Simulation summary

At the DFT (r2SCAN) level, Si: the Si(001) surface with 1 Ge and 3 O added, and 1 Si removed, structure 8ddc9d shows an energy referenced to the starting point of -5.68 eV.